Computed values

| compound | system | method | remark | result |
|---|---|---|---|---|
| a-Si₃N₄ slab terminated by NH₂ (4.3 nm⁻²) and NH (4.3 nm⁻²) | reaction Si(nBu)(OH)3 → C4H11O3Si* + H* (by O-H scission, opening one of the surface's Si-N bonds; Si(nBu)(OH)3 = butyltrihydroxysilane), in-plane cell area 1.16 nm², pressure of the gas 10 Pa | transition-state theory on ωB97M-V//r²SCAN+rVV10 | r2SCAN+rVV10 missed its lab check on sticking probabilities; crowded by its periodic images; its edge-sharing tetrahedra may be unusually reactive; one patch of a glass that a learned potential made; the product can fall back, so it assumes a further step that takes 1 s; the slab has a lower form | common logarithm of the net per-site reaction rate in s⁻¹ at 150 °C, competition from other reactions ignored -0.8; common logarithm of the net per-site reaction rate in s⁻¹ at 250 °C, competition from other reactions ignored -1.2; common logarithm of the net per-site reaction rate in s⁻¹ at 350 °C, competition from other reactions ignored -1.9; common logarithm of the net per-site reaction rate in s⁻¹ at 450 °C, competition from other reactions ignored -3.7 |
| amorphous SiO2 with 4.1 OH per nm² | reaction O-H* + Ru(EtCp)(dmpd) → O-Ru(EtCp)* + Hdmpd (Ru(EtCp)(dmpd) = (2,4-dimethylpentadienyl)(ethylcyclopentadienyl)ruthenium) at a full inhibitor layer of (dimethylamino)trimethylsilane (bound by SiMe3(NMe2) + H* → SiC3H9* + C2H7N; 2.8 per nm²), 1.45 nm² cell, gas at 10 Pa | transition-state theory on HSE06-D3(BJ)//r²SCAN+rVV10 | not checked against measurements; from a constrained structure, not a true saddle; one patch of a glass that a learned potential made; the slab has a lower form; with estimated vibrations | common logarithm of the net per-site reaction rate in s⁻¹ at 150 °C, competition from other reactions ignored -29.9; common logarithm of the net per-site reaction rate in s⁻¹ at 250 °C, competition from other reactions ignored -24.5; common logarithm of the net per-site reaction rate in s⁻¹ at 350 °C, competition from other reactions ignored -20.8 |
| amorphous HfO₂ film surface with an areal OH density of 6.7/nm² | reaction O-H* + HfCp(NMe2)3 → O-Hf(C5H5)(NMe2)2* + HNMe2 (HfCp(NMe2)3 = (cyclopentadienyl)tris(dimethylamido)hafnium) at a full inhibitor layer of ethanethiol (bound by EtSH + OH* → C2H5S* + H2O; 3.3 per nm²), in-plane cell area 1.19 nm², pressure of the gas 10 Pa | transition-state theory on rev-vdW-DF2//r²SCAN+rVV10 | not checked against measurements; a surface atom is drawn up, over an unknown barrier; an unconfirmed saddle; one patch of a glass that a learned potential made; with estimated vibrations | common logarithm of the net per-site reaction rate in s⁻¹ at 150 °C, competition from other reactions ignored -5.8; common logarithm of the net per-site reaction rate in s⁻¹ at 250 °C, competition from other reactions ignored -5.6; common logarithm of the net per-site reaction rate in s⁻¹ at 350 °C, competition from other reactions ignored -5.4 |
| amorphous Al₂O₃ film surface with an areal OH density of 7.2/nm² | reaction [C6H5O]* + MoO2Cl2 → Cl* + [C6H5O]MoO2Cl at a full inhibitor layer of phenol (bound by phenol + OH* → C6H5O* + H2O; 3.6 per nm²), in-plane cell area 1.11 nm², pressure of the gas 10 Pa | transition-state theory on optB88-vdW//r²SCAN+rVV10 | not checked against measurements; from a constrained structure, not a true saddle; one patch of a glass that a learned potential made; the products lie above the transition state; the slab has a lower form; with estimated vibrations | common logarithm of the net per-site reaction rate in s⁻¹ at 250 °C, competition from other reactions ignored -2.1; common logarithm of the net per-site reaction rate in s⁻¹ at 400 °C, competition from other reactions ignored -1.8; common logarithm of the net per-site reaction rate in s⁻¹ at 550 °C, competition from other reactions ignored -1.7 |
| bare W(110) | reaction HfCl4 → HfCl3* + Cl* at a full inhibitor layer of CF3COOH (bound by CF3COOH → C2OF3* + O* + ½ H2; 3.4 per nm²), less one molecule per cell,, 1.48 nm² cell, gas at 10 Pa | transition-state theory on optB88-vdW//r²SCAN+rVV10 | not checked against measurements; an unconfirmed saddle; the product can fall back, so it assumes a further step that takes 1 s; with estimated vibrations | common logarithm of the net per-site reaction rate in s⁻¹ at 150 °C, competition from other reactions ignored 4.2; common logarithm of the net per-site reaction rate in s⁻¹ at 250 °C, competition from other reactions ignored 3.1; common logarithm of the net per-site reaction rate in s⁻¹ at 350 °C, competition from other reactions ignored 0.4 |
| bare Cu(111) slab | reaction [C6H5S]* + Ru(EtCp)2 → EtCp* + [C6H5S]Ru(EtCp) (Ru(EtCp)2 = bis(ethylcyclopentadienyl)ruthenium) at a full inhibitor layer of benzenethiol (bound by PhSH → C6H5S* + ½ H2; 5.4 per nm²), in-plane cell area 1.48 nm², pressure of the gas 10 Pa | transition-state theory on rev-vdW-DF2//r²SCAN+rVV10 | not checked against measurements; a surface atom is drawn up, over an unknown barrier; an inhibitor lifts off the surface, over an unknown barrier; an unconfirmed saddle; with estimated vibrations | common logarithm of the net per-site reaction rate in s⁻¹ at 150 °C, competition from other reactions ignored -39.1; common logarithm of the net per-site reaction rate in s⁻¹ at 250 °C, competition from other reactions ignored -31.0; common logarithm of the net per-site reaction rate in s⁻¹ at 350 °C, competition from other reactions ignored -25.6 |
| bare Ru(0001) slab | reaction RuO4 → RuO3* + O* at a full inhibitor layer of pivalic acid (bound by tBuCOOH → C5H9O2* + ½ H2; 3.8 per nm²), less one molecule per cell,, in-plane cell area 1.57 nm², pressure of the gas 10 Pa | transition-state theory on optB88-vdW//r²SCAN+rVV10 | not checked against measurements; an unconfirmed saddle; other bonds change too; with estimated vibrations | common logarithm of the net per-site reaction rate in s⁻¹ at 150 °C, competition from other reactions ignored 4.3; common logarithm of the net per-site reaction rate in s⁻¹ at 250 °C, competition from other reactions ignored 4.3; common logarithm of the net per-site reaction rate in s⁻¹ at 350 °C, competition from other reactions ignored 4.2 |
| clean TiN (100) facet | reaction Mo(NtBu)2(NMe2)2 → Mo(NtBu)2(NMe2)* + NMe2* (Mo(NtBu)2(NMe2)2 = bis(tert-butylimido)bis(dimethylamido)molybdenum) at a full inhibitor layer of ethanol (bound by EtOH → C2H5O* + ½ H2; 6.7 per nm²), less one molecule per cell,, in-plane cell area 1.78 nm², pressure of the gas 10 Pa | transition-state theory on rev-vdW-DF2//r²SCAN+rVV10 | not checked against measurements; a product has no bond to the surface, and might desorb; the product can fall back, so it assumes a further step that takes 1 s; with estimated vibrations | common logarithm of the net per-site reaction rate in s⁻¹ at 150 °C, competition from other reactions ignored -28.9; common logarithm of the net per-site reaction rate in s⁻¹ at 250 °C, competition from other reactions ignored -27.0; common logarithm of the net per-site reaction rate in s⁻¹ at 350 °C, competition from other reactions ignored -25.7 |
| bare Mo(110) slab | reaction GaMe3 → C3H8Ga* + H* (by C-H scission; GaMe3 = trimethylgallium), in-plane cell area 1.12 nm², pressure of the gas 10 Pa | transition-state theory on r²SCAN+rVV10 | this method missed its lab check on sticking probabilities; a lower, reacted state exists; assumes that the H is carried off; with estimated vibrations | common logarithm of the net per-site reaction rate in s⁻¹ at 150 °C, competition from other reactions ignored 4.4; common logarithm of the net per-site reaction rate in s⁻¹ at 250 °C, competition from other reactions ignored 4.3; common logarithm of the net per-site reaction rate in s⁻¹ at 350 °C, competition from other reactions ignored 4.3; common logarithm of the net per-site reaction rate in s⁻¹ at 450 °C, competition from other reactions ignored 4.3 |